Simulation summary

an O vacancy with added N near the interface of amorphous SiO2 on amorphous InGaZnO4 (model 2), 0.5 Å into the amorphous InGaZnO4 from interface 2 by hybrid DFT (HSE06) (remark: one site in one model; the defect moves or rebonds away from this site; a lower structure may be missing; includes a wider rearrangement of the stack; not checked against measurements) => DFT reaction energy of passivation against N$_2$ molecules, E$_F$ at mid-gap in amorphous InGaZnO$_4$ (negative values exothermic) 3.23 eV, ΔE of the reaction defect + NH$_3$ → passivated defect + 3/2 H$_2$ at E$_F$ = midgap of amorphous InGaZnO$_4$ (ΔE < 0 exothermic) 4.34 eV
oxygen-vacancy–nitrogen complex near the interface of an amorphous Al$_2$O$_3$ film on amorphous InGa$_3$Zn$_2$O$_8$, 0.8 Å into the amorphous InGa3Zn2O8 from interface 2 by hybrid DFT (HSE06) (remark: one site in one model; a lower structure may be missing; a lower electronic state wasn't relaxed; includes a wider rearrangement of the stack; not checked against measurements) => DFT reaction energy of passivation against N$_2$ molecules, E$_F$ at mid-gap in amorphous InGa$_3$Zn$_2$O$_8$ (negative values exothermic) 3.47 eV, ΔE of the reaction defect + NH$_3$ → passivated defect + 3/2 H$_2$ at E$_F$ = midgap of amorphous InGa$_3$Zn$_2$O$_8$ (ΔE < 0 exothermic) 4.59 eV
Se vacancy with added N near the interface of amorphous HfO2 on monolayer WSe2, 1.6 Å into the monolayer WSe2 from interface 1 by r2SCAN+rVV10 (remark: one site in one model; not checked against measurements) => passivation reaction energy (negative if exothermic) exchanging atoms with N2 molecules (Fermi level at mid-gap of monolayer WSe2) -2.33 eV, passivation reaction energy (negative if exothermic) from NH3, releasing 3/2 H2 (Fermi level at mid-gap of monolayer WSe2) -1.33 eV
O vacancy with added N near the HfO$_2$/Si(001) interface, 0.3 Å into the amorphous HfO2 from interface 1, the upper (001) face of Si against HfO2 by HISS (remark: one site in one model; the defect moves or rebonds away from this site; a nearby site is lower; includes a wider rearrangement of the stack; not checked against measurements) => energy change on passivation, with atoms exchanged with N$_2$ molecules and the Fermi level at the centre of the silicon band gap (negative if energy is released) -2.08 eV, passivation energy with NH$_3$, releasing 3/2 H$_2$ (negative if exothermic, Fermi level at Si midgap) -0.85 eV
oxygen-vacancy–nitrogen complex near the interface of an amorphous HfO$_2$ film on amorphous InGa$_3$Zn$_2$O$_8$, 0.2 Å into the amorphous HfO2 from interface 1 by hybrid DFT (HSE06) (remark: one site in one model; includes a wider rearrangement of the stack; a lower structure may be missing; the passivant doesn't stay bonded at the defect; not checked against measurements) => DFT reaction energy of passivation against N$_2$ molecules, E$_F$ at mid-gap in amorphous InGa$_3$Zn$_2$O$_8$ (negative values exothermic) 0.08 eV, ΔE of the reaction defect + NH$_3$ → passivated defect + 3/2 H$_2$ at E$_F$ = midgap of amorphous InGa$_3$Zn$_2$O$_8$ (ΔE < 0 exothermic) 1.19 eV
oxygen-vacancy–nitrogen complex near the interface of an amorphous Al$_2$O$_3$ film on amorphous InGaZnO$_4$, 0.6 Å into the amorphous Al2O3 from interface 1 by HISS (remark: one site in one model; a lower structure may be missing; includes a wider rearrangement of the stack; not checked against measurements) => DFT reaction energy of passivation against N$_2$ molecules, E$_F$ at mid-gap in amorphous InGaZnO$_4$ (negative values exothermic) 3.52 eV, ΔE of the reaction defect + NH$_3$ → passivated defect + 3/2 H$_2$ at E$_F$ = midgap of amorphous InGaZnO$_4$ (ΔE < 0 exothermic) 4.75 eV
oxygen-vacancy–nitrogen complex near the interface of an amorphous Al$_2$O$_3$ film on amorphous SiO$_2$, 0.6 Å into the amorphous Al2O3 from interface 1 by DFT (r2SCAN) (remark: one site in one model; not checked against measurements) => DFT reaction energy of passivation against N$_2$ molecules, E$_F$ at mid-gap in amorphous Al$_2$O$_3$ (negative values exothermic) -0.11 eV, ΔE of the reaction defect + NH$_3$ → passivated defect + 3/2 H$_2$ at E$_F$ = midgap of amorphous Al$_2$O$_3$ (ΔE < 0 exothermic) 0.88 eV
an O vacancy with added N near the interface of orthorhombic Hf0.5Zr0.5O2(100) on amorphous SiO2, 0.3 Å into the orthorhombic Hf0.5Zr0.5O2 from interface 1 by HISS (remark: one site in one model; not checked against measurements) => passivation reaction energy (negative if exothermic) exchanging atoms with N2 molecules (Fermi level at mid-gap of orthorhombic Hf0.5Zr0.5O2) 1.70 eV, passivation reaction energy (negative if exothermic) from NH3, releasing 3/2 H2 (Fermi level at mid-gap of orthorhombic Hf0.5Zr0.5O2) 2.92 eV
oxygen-vacancy–nitrogen complex near the interface of an amorphous HfO$_2$ film on amorphous In$_3$GaZn$_2$O$_8$, 6.4 Å into the amorphous In3GaZn2O8 from interface 1 by HISS (remark: one site in one model; a lower structure may be missing; includes a wider rearrangement of the stack; not checked against measurements) => DFT reaction energy of passivation against N$_2$ molecules, E$_F$ at mid-gap in amorphous In$_3$GaZn$_2$O$_8$ (negative values exothermic) 3.26 eV, ΔE of the reaction defect + NH$_3$ → passivated defect + 3/2 H$_2$ at E$_F$ = midgap of amorphous In$_3$GaZn$_2$O$_8$ (ΔE < 0 exothermic) 4.49 eV
an O vacancy with added N near the interface of amorphous Al2O3 on amorphous InGaZn4O7, 6.4 Å into the amorphous InGaZn4O7 from interface 1 by hybrid DFT (HSE06) (remark: one site in one model; a lower structure may be missing; includes a wider rearrangement of the stack; not checked against measurements) => DFT reaction energy of passivation against N$_2$ molecules, E$_F$ at mid-gap in amorphous InGaZn$_4$O$_7$ (negative values exothermic) 2.29 eV, ΔE of the reaction defect + NH$_3$ → passivated defect + 3/2 H$_2$ at E$_F$ = midgap of amorphous InGaZn$_4$O$_7$ (ΔE < 0 exothermic) 3.40 eV
oxygen-vacancy–nitrogen complex near the interface of an amorphous HfO$_2$ film on amorphous In$_2$O$_3$, 1.0 Å into the amorphous HfO2 from interface 1 by HISS (remark: one site in one model; a lower structure may be missing; includes a wider rearrangement of the stack; not checked against measurements) => DFT reaction energy of passivation against N$_2$ molecules, E$_F$ at mid-gap in amorphous In$_2$O$_3$ (negative values exothermic) 0.70 eV, ΔE of the reaction defect + NH$_3$ → passivated defect + 3/2 H$_2$ at E$_F$ = midgap of amorphous In$_2$O$_3$ (ΔE < 0 exothermic) 1.93 eV
V_O–N complex near the a-Al$_2$O$_3$/bixbyite In$_2$O$_3$(001) interface, 0.1 Å into the amorphous Al2O3 from interface 1 by DFT (r2SCAN) (remark: one site in one model; a nearby site is lower; a lower state of another sort isn't counted; a lower structure may be missing; includes a wider rearrangement of the stack; not checked against measurements) => passivation energy E$_{pass}$ relative to N$_2$ molecules at E$_F$ = E$_{VBM}$ + E$_g$/2 of bixbyite In$_2$O$_3$ (< 0 if exothermic) 1.45 eV, passivation reaction energy (negative if exothermic) from NH3, releasing 3/2 H2 (Fermi level at mid-gap of bixbyite In2O3) 2.44 eV
oxygen-vacancy–nitrogen complex near the interface of an amorphous Al$_2$O$_3$ film on amorphous In$_3$GaZn$_2$O$_8$, 6.7 Å into the amorphous In3GaZn2O8 from interface 2 by HISS (remark: one site in one model; the defect moves or rebonds away from this site; a lower structure may be missing; includes a wider rearrangement of the stack; an unsure charge correction; not checked against measurements) => DFT reaction energy of passivation against N$_2$ molecules, E$_F$ at mid-gap in amorphous In$_3$GaZn$_2$O$_8$ (negative values exothermic) 2.69 eV, ΔE of the reaction defect + NH$_3$ → passivated defect + 3/2 H$_2$ at E$_F$ = midgap of amorphous In$_3$GaZn$_2$O$_8$ (ΔE < 0 exothermic) 3.92 eV